Simulation summary

- FePtAl₂(111) surface [P4/mmm], slab: large: r2SCAN meta-GGA r²SCAN ΔE_ads(C) 2.28 eV, r²SCAN ΔE_ads(O) -1.51 eV, E_ads(C) − E_ads(O) (r2SCAN) 3.79 eV
- LuV17B36 [P6/mmm]: r2SCAN meta-GGA net spin moment 0.00 μ_B/atom
- Sc7Ta2N11 [P4/mmm], (001) surface: r2SCAN+rVV10 surface energy γ 1.11 J/m^2
- Ta5Re2Se2 [I4/mmm]: rev-vdW-DF2 enthalpy of formation -0.39 eV atom⁻¹
- Ca18Mg5PtO24 [P-1]: PBE0 calculated band gap 4.20 eV
- SrCaAlTaO6 [I-4]: r2SCAN meta-GGA enthalpy of formation -3.36 eV atom⁻¹
- Na₂Sr₂(O₂)₃ [C2/m]: HSEsol enthalpy of formation -1.63 eV atom⁻¹
- Lu₂Co₂I [P6₃/mmc], face: (0 0 1): a learned potential, on slabs that it relaxed and DFT didn't Wulff-averaged surface energy from slabs optimized by a machine learning interatomic potential without DFT relaxation 0.79 J/m^2, relative area of the predominant {hkl} family on the equilibrium crystal shape (ECS), from MLIP-optimized slabs without DFT reoptimization 57 %, flatness of the equilibrium crystal shape from slabs relaxed with a machine-learning potential rather than DFT 2.89, elongation of the Wulff construction from slabs optimized with a machine learning interatomic potential but not with DFT 1, equilibrium morphology sphericity (slabs optimised by ML potential, not by DFT) 0.78, {001} contribution to the surface area of the equilibrium crystal shape (ECS), from slabs optimized with an ML potential rather than DFT 57 %
- Zn7Mo15TcO52(PO4) [P1]: r2SCAN meta-GGA (remark: the magnetic order is undecided) net spin moment 0.05 μ_B/atom
- BaPt [Fm-3m]: HSE06 hybrid DFT calculated band gap 0.44 eV
- Sr₁₅Ti₁₆N₃₂ [P4mm]: DFT (PBEsol) net spin moment 0.00 μ_B/atom
- Nd₂Ni₂Al(001) surface [Immm]: RPBE H adsorption energy (RPBE) -0.27 eV, N adsorption energy (RPBE) -1.12 eV, RPBE adsorption energy difference E_ads(H) − E_ads(N) 0.85 eV
- Mg₃Hg₄Si₃S₁₃ [P4̄3n]: HSE06 hybrid DFT calculated smallest direct gap 1.95 eV
- ordered Mg₀.₂₅Hg₀.₅Cd₀.₂₅Se [I4̄2m], interstitial Ag atom (Agᵢ): r2SCAN+rVV10 (remark: may include the filling of a band) Eb of one added Ag atom -1.34 eV
- La3AgSb2Te2 [I212121]: r2SCAN+rVV10 theoretical density 6.96 g cm⁻³, formation energy ΔEcp relative to the most competing phases 79 meV atom⁻¹, cohesive energy (E_coh) 4.68 eV atom⁻¹
- Lu₂Mg₂Ga₂HfGeO₁₂ [Ibca]: HSEsol net spin moment 0.00 μ_B/atom
- Cs₂Cu₄ScReTe₄Se₄(001) surface [C2]: r2SCAN meta-GGA surface energy γ 0.16 J/m^2
- Sc₂O₃(001) surface [C2/m]: r2SCAN+rVV10 surface energy γ 1.13 J/m^2
- AlTeF₇ [C2/m]: r2SCAN+rVV10 net spin moment 0.00 μ_B/atom
- CoPt(041) surface [Cmcm]: r2SCAN meta-GGA surface energy γ 1.92 J/m^2
- Li₃Co₃TaO₇ [R3]: HSE06 hybrid DFT maximum local magnetic moment 2.58 μ_B, magnetization 0.00 T, energy advantage of parallel spin alignment over the best alternative arrangement -17 meV per magnetic atom
- Fe4GaAs [P-62m]: r2SCAN meta-GGA maximum local magnetic moment 2.68 μ_B, magnetization 1.23 T, Fermi-level spin polarization magnitude 27 %, energy advantage of parallel spin alignment over the best alternative arrangement 25.4 meV per magnetic atom
- Ca3Hf5Zr2N10 [R-3m]: r2SCAN meta-GGA formation energy ΔEcp relative to the most competing phases 21 meV atom⁻¹, cohesive energy (E_coh) 6.74 eV atom⁻¹, density of states at the Fermi energy 0.16 per eV per atom
- La₃Al₂B₃O₁₂ [Ia3̄d]: HSE06 hybrid DFT calculated smallest direct gap 3.63 eV
- AcSnGe [Cmmm]: r2SCAN meta-GGA theoretical density 7.72 g cm⁻³, formation energy ΔEcp relative to the most competing phases 23 meV atom⁻¹, cohesive energy (E_coh) 4.22 eV atom⁻¹, density of states at the Fermi energy 0.66 per eV per atom
- Ni(NO₃)₂ [Pa3̄]: r2SCAN+U (remark: the magnetic order is undecided) maximum local magnetic moment 1.73 μ_B, magnetization 0.23 T, energy advantage of parallel spin alignment over the best alternative arrangement 1 meV per magnetic atom
- MnFeCoSi [F4̄3m], double counting: fixed, kelvin: 600: r2SCAN+DMFT at 600 K with a fixed double counting, paramagnetic DMFT bandgap Eg in the PM phase 0.0 eV, largest screened local moment along one axis from paramagnetic DMFT 2.97 μ_B, maximum instantaneous local moment along a single axis (DMFT) 3.24 μ_B
- PtGaSn [F4̄3m]: r2SCAN meta-GGA net spin moment 0.00 μ_B/atom
- AgIn₃Te₂Se₃ [P1]: r2SCAN+rVV10 enthalpy of formation -0.50 eV atom⁻¹
- ordered In₀.₅Al₀.₅Sb [Pmc2₁]: the study of doping limits (r2SCAN+rVV10, against HSE06's band edges) p-type dopability limit above the valence band edge -0.79 eV, CBM energy minus n-type Fermi-level pinning energy -0.11 eV
- MoHg7As7P6 [R3]: r2SCAN meta-GGA incompressibility 19 GPa
- Sr₃Ga₂O₆ [I4/mmm]: r2SCAN+rVV10 shear elastic modulus 63 GPa, elastic modulus 163 GPa